Ta3NbMn2Ru6 (I4mm)
functional: PBEsol
magnetic moment: 0.73 μB/atom